First-principles data

scalar-relativistic r2SCAN gives an isolated pair of neutral Zr and Bi atoms (lowest electronic state found, relative to the separate atoms) (remark: not checked against measurements; r2SCAN's free Zr atom has a configuration that isn't the lowest in CCSD(T); lacks spin-orbit coupling, which matters here) a potential energy of interaction with the atoms 1.1 Å apart of 198.3 eV, a potential energy of interaction with the atoms 1.2 Å apart of 133.9 eV, a potential energy of interaction with the atoms 1.3 Å apart of 90.95 eV, a potential energy of interaction with the atoms 1.4 Å apart of 61.87 eV, a potential energy of interaction with the atoms 1.5 Å apart of 42.06 eV and a potential energy of interaction with the atoms 1.6 Å apart of 28.57 eV.
scalar-relativistic ωB97M-V predicts that a pair of neutral Mg and Ba atoms in vacuum (lowest-energy electronic solution found, vs. two non-interacting atoms) (remark: not checked against measurements) has a potential energy of interaction with the atoms 0.2 Å apart of 11532.7 eV, a potential energy of interaction with the atoms 0.25 Å apart of 7123.4 eV, a potential energy of interaction with the atoms 0.3 Å apart of 4743.9 eV, a potential energy of interaction with the atoms 0.35 Å apart of 3275.6 eV, a potential energy of interaction with the atoms 0.4 Å apart of 2306.1 eV and a potential energy of interaction with the atoms 0.45 Å apart of 1670.0 eV.
scalar-relativistic LDA predicts that a pair of neutral Al and Zn atoms in vacuum (lowest-energy electronic solution found, vs. two non-interacting atoms) (remark: not checked against measurements) has a potential energy of interaction with the atoms 1.1 Å apart of 37.89 eV, a potential energy of interaction with the atoms 1.2 Å apart of 25.38 eV, a potential energy of interaction with the atoms 1.3 Å apart of 17.36 eV, a potential energy of interaction with the atoms 1.4 Å apart of 12.00 eV, a potential energy of interaction with the atoms 1.5 Å apart of 8.099 eV and a potential energy of interaction with the atoms 1.6 Å apart of 5.319 eV.
scalar-relativistic LDA gives an isolated pair of neutral Y and Zr atoms (lowest electronic state found, relative to the separate atoms) (remark: not checked against measurements) a potential energy of interaction with the atoms 0.7 Å apart of 765.6 eV, a potential energy of interaction with the atoms 0.8 Å apart of 481.0 eV, a potential energy of interaction with the atoms 0.9 Å apart of 307.0 eV, a potential energy of interaction with the atoms 1 Å apart of 196.7 eV, a potential energy of interaction with the atoms 1.1 Å apart of 126.9 eV and a potential energy of interaction with the atoms 1.2 Å apart of 81.56 eV.
scalar-relativistic Hartree-Fock gives an isolated pair of neutral As atoms (lowest electronic state found, relative to the separate atoms) (remark: not checked against measurements) a potential energy of interaction with the atoms 2 Å apart of -0.592 eV.
scalar-relativistic Hartree-Fock gives a pair of neutral Ge and Hg atoms in vacuum (lowest-energy electronic solution found, vs. two non-interacting atoms) (remark: not checked against measurements) a potential energy of interaction with the atoms 0.8 Å apart of 548.4 eV, a potential energy of interaction with the atoms 0.9 Å apart of 342.9 eV, a potential energy of interaction with the atoms 1 Å apart of 217.5 eV, a potential energy of interaction with the atoms 1.1 Å apart of 137.3 eV, a potential energy of interaction with the atoms 1.2 Å apart of 87.13 eV and a potential energy of interaction with the atoms 1.3 Å apart of 55.96 eV.
scalar-relativistic ωB97M-V predicts that a pair of neutral Ne and Ir atoms in vacuum (lowest-energy electronic solution found, vs. two non-interacting atoms) (remark: not checked against measurements; lacks spin-orbit coupling, which matters here) has a potential energy of interaction with the atoms 2.6 Å apart of 0.229 eV and a potential energy of interaction with the atoms 2.8 Å apart of 0.118 eV.
scalar-relativistic CCSD(T) gives a pair of neutral F and Na atoms in vacuum (lowest-energy electronic solution found, vs. two non-interacting atoms) (remark: not checked against measurements) a potential energy of interaction with the atoms 0.9 Å apart of 41.73 eV, a potential energy of interaction with the atoms 1 Å apart of 27.41 eV, a potential energy of interaction with the atoms 1.1 Å apart of 16.19 eV, a potential energy of interaction with the atoms 1.2 Å apart of 7.963 eV, a potential energy of interaction with the atoms 1.3 Å apart of 2.654 eV and a potential energy of interaction with the atoms 1.4 Å apart of -0.636 eV.
scalar-relativistic PBE0 predicts that a neutral N atom interacting with a second neutral N atom in vacuum (lowest-energy electronic solution found, vs. two non-interacting atoms) (remark: not checked against measurements) has a potential energy of interaction with the atoms 0.25 Å apart of 760.6 eV, a potential energy of interaction with the atoms 0.3 Å apart of 519.0 eV, a potential energy of interaction with the atoms 0.35 Å apart of 373.8 eV, a potential energy of interaction with the atoms 0.4 Å apart of 273.7 eV, a potential energy of interaction with the atoms 0.45 Å apart of 196.7 eV and a potential energy of interaction with the atoms 0.5 Å apart of 138.2 eV.
scalar-relativistic PBE0 gives a pair of neutral Ar and Zn atoms in vacuum (lowest-energy electronic solution found, vs. two non-interacting atoms) (remark: not checked against measurements) a potential energy of interaction with the atoms 3 Å apart of 0.145 eV, a potential energy of interaction with the atoms 3.25 Å apart of 0.064 eV and a potential energy of interaction with the atoms 3.5 Å apart of 0.024 eV.
scalar-relativistic ωB97M-V gives an isolated pair of neutral Si and Cl atoms (lowest electronic state found, relative to the separate atoms) (remark: not checked against measurements) a potential energy of interaction with the atoms 0.4 Å apart of 1150.6 eV, a potential energy of interaction with the atoms 0.45 Å apart of 835.8 eV, a potential energy of interaction with the atoms 0.5 Å apart of 617.5 eV, a potential energy of interaction with the atoms 0.6 Å apart of 358.5 eV, a potential energy of interaction with the atoms 0.7 Å apart of 224.6 eV and a potential energy of interaction with the atoms 0.8 Å apart of 149.0 eV.
scalar-relativistic PBE0 predicts that a pair of neutral As and Se atoms in vacuum (lowest-energy electronic solution found, vs. two non-interacting atoms) (remark: not checked against measurements) has a potential energy of interaction with the atoms 1.2 Å apart of 51.41 eV, a potential energy of interaction with the atoms 1.3 Å apart of 32.29 eV, a potential energy of interaction with the atoms 1.4 Å apart of 19.38 eV, a potential energy of interaction with the atoms 1.5 Å apart of 10.70 eV, a potential energy of interaction with the atoms 1.6 Å apart of 4.953 eV and a potential energy of interaction with the atoms 1.8 Å apart of -1.081 eV.
scalar-relativistic PBE0 predicts that an isolated pair of neutral F and Hf atoms (lowest electronic state found, relative to the separate atoms) (remark: not checked against measurements; lacks spin-orbit coupling, which matters here) has a potential energy of interaction with the atoms 1.4 Å apart of 0.299 eV, a potential energy of interaction with the atoms 1.5 Å apart of -3.286 eV and a potential energy of interaction with the atoms 1.6 Å apart of -5.319 eV.
scalar-relativistic CCSD(T) predicts that a pair of neutral Si and Mn atoms in vacuum (lowest-energy electronic solution found, vs. two non-interacting atoms) (remark: not checked against measurements) has a potential energy of interaction with the atoms 1 Å apart of 61.46 eV, a potential energy of interaction with the atoms 1.4 Å apart of 10.37 eV, a potential energy of interaction with the atoms 1.5 Å apart of 6.480 eV, a potential energy of interaction with the atoms 1.6 Å apart of 3.761 eV, a potential energy of interaction with the atoms 1.8 Å apart of 0.682 eV and a potential energy of interaction with the atoms 2 Å apart of -0.709 eV.
scalar-relativistic MP2 gives a pair of neutral Li and Re atoms in vacuum (lowest-energy electronic solution found, vs. two non-interacting atoms) (remark: not checked against measurements; lacks spin-orbit coupling, which matters here) a potential energy of interaction with the atoms 0.7 Å apart of 121.9 eV, a potential energy of interaction with the atoms 0.8 Å apart of 74.44 eV, a potential energy of interaction with the atoms 0.9 Å apart of 46.01 eV, a potential energy of interaction with the atoms 1 Å apart of 28.73 eV, a potential energy of interaction with the atoms 1.1 Å apart of 18.29 eV and a potential energy of interaction with the atoms 1.2 Å apart of 12.05 eV.
scalar-relativistic PBE0 gives a pair of neutral Al and Sc atoms in vacuum (lowest-energy electronic solution found, vs. two non-interacting atoms) (remark: not checked against measurements) a potential energy of interaction with the atoms 1.6 Å apart of 6.479 eV, a potential energy of interaction with the atoms 1.8 Å apart of 3.040 eV, a potential energy of interaction with the atoms 2 Å apart of 0.855 eV, a potential energy of interaction with the atoms 2.2 Å apart of -0.385 eV and a potential energy of interaction with the atoms 2.4 Å apart of -0.958 eV.
scalar-relativistic Hartree-Fock predicts that a pair of neutral Si and Ag atoms in vacuum (lowest-energy electronic solution found, vs. two non-interacting atoms) (remark: not checked against measurements) has a potential energy of interaction with the atoms 0.2 Å apart of 11696.4 eV, a potential energy of interaction with the atoms 0.25 Å apart of 7184.6 eV, a potential energy of interaction with the atoms 0.3 Å apart of 4754.8 eV, a potential energy of interaction with the atoms 0.35 Å apart of 3317.1 eV, a potential energy of interaction with the atoms 0.4 Å apart of 2343.6 eV and a potential energy of interaction with the atoms 0.45 Å apart of 1677.8 eV.
scalar-relativistic CCSD(T) predicts that an isolated pair of neutral In and Pb atoms (lowest electronic state found, relative to the separate atoms) (remark: not checked against measurements) has a potential energy of interaction with the atoms 0.9 Å apart of 548.0 eV, a potential energy of interaction with the atoms 1 Å apart of 350.8 eV and a potential energy of interaction with the atoms 1.1 Å apart of 226.5 eV.
scalar-relativistic MP2 predicts that a pair of neutral Cr and Nb atoms in vacuum (lowest-energy electronic solution found, vs. two non-interacting atoms) (remark: not checked against measurements; far from CCSD(T), as second order isn't enough) has a potential energy of interaction with the atoms 1.2 Å apart of 25.01 eV, a potential energy of interaction with the atoms 1.3 Å apart of 9.034 eV and a potential energy of interaction with the atoms 2 Å apart of -0.311 eV.
scalar-relativistic ωB97M-V predicts that an isolated pair of neutral Xe and W atoms (lowest electronic state found, relative to the separate atoms) (remark: not checked against measurements) has a potential energy of interaction with the atoms 0.9 Å apart of 499.1 eV, a potential energy of interaction with the atoms 1 Å apart of 322.0 eV and a potential energy of interaction with the atoms 1.1 Å apart of 211.6 eV.
scalar-relativistic CCSD(T) gives an isolated pair of neutral Ge and Nb atoms (lowest electronic state found, relative to the separate atoms) (remark: not checked against measurements) a potential energy of interaction with the atoms 0.4 Å apart of 3892.6 eV, a potential energy of interaction with the atoms 0.45 Å apart of 2789.1 eV, a potential energy of interaction with the atoms 0.5 Å apart of 2065.8 eV, a potential energy of interaction with the atoms 0.6 Å apart of 1098.5 eV, a potential energy of interaction with the atoms 0.7 Å apart of 614.5 eV and a potential energy of interaction with the atoms 0.8 Å apart of 368.8 eV.
scalar-relativistic MP2 gives an isolated pair of neutral Ni and Cu atoms (lowest electronic state found, relative to the separate atoms) (remark: not checked against measurements; less sure, as one determinant describes the pair poorly) a potential energy of interaction with the atoms 1.2 Å apart of 29.75 eV.
scalar-relativistic MP2 gives an isolated pair of neutral H and Mg atoms (lowest electronic state found, relative to the separate atoms) (remark: not checked against measurements) a potential energy of interaction with the atoms 1.2 Å apart of 1.068 eV, a potential energy of interaction with the atoms 1.3 Å apart of 0.022 eV and a potential energy of interaction with the atoms 1.4 Å apart of -0.641 eV.
scalar-relativistic Hartree-Fock gives a pair of neutral S and Cl atoms in vacuum (lowest-energy electronic solution found, vs. two non-interacting atoms) (remark: not checked against measurements) a potential energy of interaction with the atoms 1 Å apart of 78.20 eV, a potential energy of interaction with the atoms 1.1 Å apart of 48.76 eV, a potential energy of interaction with the atoms 1.2 Å apart of 29.51 eV, a potential energy of interaction with the atoms 1.3 Å apart of 17.22 eV, a potential energy of interaction with the atoms 1.4 Å apart of 9.503 eV and a potential energy of interaction with the atoms 1.5 Å apart of 4.724 eV.
scalar-relativistic LDA gives a pair of neutral In and Bi atoms in vacuum (lowest-energy electronic solution found, vs. two non-interacting atoms) (remark: not checked against measurements; lacks spin-orbit coupling, which matters here) a potential energy of interaction with the atoms 2 Å apart of 2.375 eV, a potential energy of interaction with the atoms 2.2 Å apart of -0.394 eV, a potential energy of interaction with the atoms 2.4 Å apart of -1.578 eV and a potential energy of interaction with the atoms 2.6 Å apart of -2.084 eV.
scalar-relativistic PBE0 gives an isolated pair of neutral Be and Hf atoms (lowest electronic state found, relative to the separate atoms) (remark: not checked against measurements) a potential energy of interaction with the atoms 0.15 Å apart of 8586.6 eV, a potential energy of interaction with the atoms 0.2 Å apart of 4738.4 eV, a potential energy of interaction with the atoms 0.25 Å apart of 2866.8 eV, a potential energy of interaction with the atoms 0.3 Å apart of 1864.1 eV, a potential energy of interaction with the atoms 0.35 Å apart of 1269.2 eV and a potential energy of interaction with the atoms 0.4 Å apart of 887.5 eV.
scalar-relativistic MP2 gives a pair of neutral Nb and Te atoms in vacuum (lowest-energy electronic solution found, vs. two non-interacting atoms) (remark: not checked against measurements) a potential energy of interaction with the atoms 2.4 Å apart of -3.954 eV.
scalar-relativistic r2SCAN gives a pair of neutral Te and Pb atoms in vacuum (lowest-energy electronic solution found, vs. two non-interacting atoms) (remark: not checked against measurements; lacks spin-orbit coupling, which matters here) a potential energy of interaction with the atoms 1.2 Å apart of 154.5 eV, a potential energy of interaction with the atoms 1.3 Å apart of 100.9 eV, a potential energy of interaction with the atoms 1.4 Å apart of 66.25 eV, a potential energy of interaction with the atoms 1.5 Å apart of 43.45 eV, a potential energy of interaction with the atoms 1.6 Å apart of 28.13 eV and a potential energy of interaction with the atoms 1.8 Å apart of 10.45 eV.
scalar-relativistic ωB97M-V gives a pair of neutral He and Sr atoms in vacuum (lowest-energy electronic solution found, vs. two non-interacting atoms) (remark: not checked against measurements) a potential energy of interaction with the atoms 0.3 Å apart of 684.4 eV, a potential energy of interaction with the atoms 0.35 Å apart of 496.3 eV, a potential energy of interaction with the atoms 0.4 Å apart of 369.2 eV, a potential energy of interaction with the atoms 0.45 Å apart of 277.5 eV, a potential energy of interaction with the atoms 0.5 Å apart of 210.5 eV and a potential energy of interaction with the atoms 0.6 Å apart of 125.2 eV.
scalar-relativistic r2SCAN predicts that a pair of neutral N and Tc atoms in vacuum (lowest-energy electronic solution found, vs. two non-interacting atoms) (remark: not checked against measurements; r2SCAN's free Tc atom has a configuration that isn't the lowest in CCSD(T)) has a potential energy of interaction with the atoms 0.7 Å apart of 194.9 eV, a potential energy of interaction with the atoms 0.8 Å apart of 106.1 eV, a potential energy of interaction with the atoms 0.9 Å apart of 56.80 eV, a potential energy of interaction with the atoms 1 Å apart of 29.13 eV, a potential energy of interaction with the atoms 1.1 Å apart of 13.32 eV and a potential energy of interaction with the atoms 1.2 Å apart of 4.231 eV.
scalar-relativistic Hartree-Fock predicts that a pair of neutral Cu and Mo atoms in vacuum (lowest-energy electronic solution found, vs. two non-interacting atoms) (remark: not checked against measurements) has a potential energy of interaction with the atoms 2.2 Å apart of 1.093 eV.
scalar-relativistic MP2 gives an isolated pair of neutral S and Y atoms (lowest electronic state found, relative to the separate atoms) (remark: not checked against measurements) a potential energy of interaction with the atoms 0.5 Å apart of 1205.4 eV, a potential energy of interaction with the atoms 0.6 Å apart of 685.2 eV, a potential energy of interaction with the atoms 0.7 Å apart of 426.5 eV, a potential energy of interaction with the atoms 0.8 Å apart of 279.4 eV, a potential energy of interaction with the atoms 0.9 Å apart of 184.8 eV and a potential energy of interaction with the atoms 1 Å apart of 121.0 eV.